DFT results

Q: What does r2SCAN give for the gold gallium selenide AuGaSe₂ in P4̄m2 (keeping the AgGaSe₂ lattice) (remark: without LO-TO splitting)?
A: The highest phonon wavenumber at q = 0 (without LO–TO splitting) is 254 cm^-1.